{"compound": "LiAg2", "space_group": "Fd-3m", "system": "+1% (001) biaxial strain", "method": "MACE-MPA-0 (machine-learned potential)", "total energy per atom referenced to zero strain [meV per atom]": 0.693, "mean biaxial stress (tension positive) [GPa]": 0.534}
{"compound": "Cs2AgYCl6", "space_group": "Fm-3m", "system": "-2% (001) biaxial strain", "method": "DFT (PBEsol)", "total energy per atom referenced to zero strain [meV per atom]": 4.164, "mean biaxial stress (tension positive) [GPa]": -1.156}
{"compound": "InHF2", "space_group": "P4/mmm", "system": "-1.5% (001) biaxial strain", "method": "DFT (PBE)", "total energy per atom referenced to zero strain [meV per atom]": 5.739, "mean biaxial stress (tension positive) [GPa]": -3.683}
{"compound": "Pb2TiTaO6", "space_group": "P4/mmm", "system": "+0.8% strain applied along the [110] axis", "method": "MACE-MPA-0 (machine-learned potential)", "total energy per atom referenced to zero strain [meV per atom]": 0.492, "axial stress under uniaxial loading (tensile positive) [GPa]": 1.484}
{"compound": "ZnTe", "space_group": "P63mc", "system": "-0.5% strain applied along the [0001] axis", "method": "DFT-LDA", "total energy per atom referenced to zero strain [meV per atom]": 0.166, "axial stress under uniaxial loading (tensile positive) [GPa]": -0.381}
{"compound": "BaSrZrTiO6", "space_group": "Pmm2", "system": "+3% biaxial strain in the (001) plane", "method": "r2SCAN meta-GGA", "total energy per atom referenced to zero strain [meV per atom]": 23.46, "mean biaxial stress (tension positive) [GPa]": 8.806}
{"compound": "ordered Ba0.5Sr0.25Ca0.25TiO3", "space_group": "I4/mmm", "system": "+2% (110) biaxial strain", "method": "DFT-LDA", "remark": "doubtful", "total energy per atom referenced to zero strain [meV per atom]": 10.37}
{"compound": "ordered Cd0.5Hg0.5Te", "space_group": "R3m", "system": "+1.5% strain applied along the [0001] axis", "method": "DFT (PBEsol)", "total energy per atom referenced to zero strain [meV per atom]": 1.196, "axial stress under uniaxial loading (tensile positive) [GPa]": 0.799}
{"compound": "Si-XII", "system": "-0.5% strain applied along the [0001] axis", "method": "SCC-DFTB (tight binding)", "total energy per atom referenced to zero strain [meV per atom]": 0.181, "axial stress under uniaxial loading (tensile positive) [GPa]": -0.658}
{"compound": "ordered In0.6Ga0.4As", "space_group": "R3m", "system": "-0.8% (11-20) biaxial strain", "method": "DFT (PBEsol)", "total energy per atom referenced to zero strain [meV per atom]": 1.294, "mean biaxial stress (tension positive) [GPa]": -0.964}
{"compound": "SnHfSiO6", "space_group": "P2", "system": "+1% uniaxial strain along [010]", "method": "PET-OMAD-S (machine-learned potential)", "total energy per atom referenced to zero strain [meV per atom]": 0.235, "axial stress under uniaxial loading (tensile positive) [GPa]": 0.381}
{"compound": "As2O5", "space_group": "Fdd2", "system": "-2.4% (100) biaxial strain", "method": "DFT (PBEsol)", "total energy per atom referenced to zero strain [meV per atom]": 3.206, "mean biaxial stress (tension positive) [GPa]": -1.161}
{"compound": "Ta2O5", "space_group": "C2/m", "system": "-1.5% (001) biaxial strain", "method": "SevenNet-l3i5 (machine-learned potential)", "total energy per atom referenced to zero strain [meV per atom]": 7.353, "mean biaxial stress (tension positive) [GPa]": -5.713}
{"compound": "NiPtAg6Cu8", "space_group": "Pm", "system": "-2.4% (010) biaxial strain", "method": "PET-OMAD-S (machine-learned potential)", "total energy per atom referenced to zero strain [meV per atom]": 11.29, "mean biaxial stress (tension positive) [GPa]": -5.500}
{"compound": "Cd4HgSe5", "space_group": "P3m1", "system": "+1.2% biaxial strain in the (0001) plane", "method": "CHGNet 0.3.0 (machine-learned potential)", "total energy per atom referenced to zero strain [meV per atom]": 1.464, "mean biaxial stress (tension positive) [GPa]": 0.633}
{"compound": "CoNi3Si4", "space_group": "R3", "system": "-2% (0001) biaxial strain", "method": "MACE-MPA-0 (machine-learned potential)", "total energy per atom referenced to zero strain [meV per atom]": 9.182, "mean biaxial stress (tension positive) [GPa]": -6.889}
{"compound": "K2RuCl3Br3", "space_group": "R3m", "system": "+1% (0001) biaxial strain", "method": "PET-OMat-S (machine-learned potential)", "total energy per atom referenced to zero strain [meV per atom]": 0.393, "mean biaxial stress (tension positive) [GPa]": 0.202}
{"compound": "GaInO3", "space_group": "R32", "system": "+1.5% strain applied along the [0001] axis", "method": "MACE-MPA-0+D3(BJ) (machine-learned potential)", "total energy per atom referenced to zero strain [meV per atom]": 1.587, "axial stress under uniaxial loading (tensile positive) [GPa]": 3.017}
{"compound": "cubic CsHgCl3", "space_group": "Pm-3m", "system": "-0.75% strain applied along the [110] axis", "method": "PBEsol+D3", "total energy per atom referenced to zero strain [meV per atom]": 0.196, "axial stress under uniaxial loading (tensile positive) [GPa]": -0.290}
{"compound": "ordered Cd0.5Mg0.5Te", "space_group": "P3m1", "system": "-0.8% (0001) biaxial strain", "method": "PET-MAD-S 1.6 (machine-learned potential)", "total energy per atom referenced to zero strain [meV per atom]": 0.891, "mean biaxial stress (tension positive) [GPa]": -0.520}
{"compound": "ordered Mg0.4Zn0.6O", "space_group": "Imm2", "system": "+3% (010) biaxial strain", "method": "DFT (PBEsol)", "total energy per atom referenced to zero strain [meV per atom]": 14.66, "mean biaxial stress (tension positive) [GPa]": 6.757}
{"compound": "ordered Ga0.75Al0.25N", "space_group": "Cm", "system": "-2.4% strain applied along the [001] axis", "method": "DFT (PBEsol)", "total energy per atom referenced to zero strain [meV per atom]": 6.001, "axial stress under uniaxial loading (tensile positive) [GPa]": -7.042}
{"compound": "Sn4C3Ge", "space_group": "P3m1", "system": "+1.5% biaxial strain in the (11-20) plane, other dimensions held", "method": "PET-MAD-S 1.6 (machine-learned potential)", "total energy per atom referenced to zero strain [meV per atom]": 6.061, "mean biaxial stress (tension positive) [GPa]": 3.360}
{"compound": "Al2InGa3As6", "space_group": "P31m", "system": "biaxially strained by +1.6% in the (0001) plane, cell otherwise fixed", "method": "GFN1-xTB (tight binding)", "total energy per atom referenced to zero strain [meV per atom]": 4.962, "mean biaxial stress (tension positive) [GPa]": 2.014}